First-principles data

## CaIrO3-type MgGeO3, (0 0 1) surface, MgO termination above O, from the bulk band edges
r2SCAN results
EA: 3.1 eV

## SrCrO4 in P21/c, (0 0 1) surface, O termination above 2 O, from the bulk band edges
HSE06 results
EA: 4.3 eV